Computed values

r2SCAN meta-GGA run on Zr3GeO8 (P-43m) finished: mean sound velocity (Debye average) = 4.53 km s⁻¹, highest acoustic velocity v_max over all propagation directions = 8.10 km s⁻¹, lowest elastic wave velocity along any direction = 3.80 km s⁻¹, Z_ac (polycrystalline) = 47.3 MRayl, Cahill minimum thermal conductivity κ_min at 300 K = 1.38 W m⁻¹ K⁻¹
HSE06 hybrid DFT run on Zn2GaO2N (Cmc21) finished: calculated E_g (direct) = 2.61 eV, theoretical density = 5.79 g/cm^3, decomposition energy ΔE_d (compound minus competing phases) = 19 meV atom⁻¹
r2SCAN meta-GGA run on Sc4PdZn3 (Im-3m) finished: theoretical density = 5.48 g/cm^3, decomposition energy ΔE_d (compound minus competing phases) = 0 meV atom⁻¹, cohesive energy = 3.61 eV per atom, total DOS at the Fermi energy = 0.70 per eV per atom
r2SCAN meta-GGA run on Rb2V3O8 (P4bm) (remark: the magnetic order is undecided) finished: magnetic moment per atom = 0.08 Bohr magnetons per atom
HSE06 hybrid DFT run on ZrVO4 (P2/c) finished: calculated E_g (direct) = 3.02 eV, calculated electronic band gap E_g with SOC included = 2.93 eV
r2SCAN meta-GGA run on SrGa2Al2 (I4/mmm), (001) surface finished: surface energy = 0.97 J/m²
r2SCAN meta-GGA run on Y2MgGa2 (P4/mbm), (211) surface finished: surface energy = 1.23 J/m²
perturbation theory (r2SCAN) run on TiSn9O20 (C2/m) finished: high-frequency dielectric constant used as input to AMSET = 4.3